Simulation summary

When Cs2Ba4I9 (P-1, No. 2) is calculated with r2SCAN+rVV10, the mass fraction released as I in the first step is 45.4 %.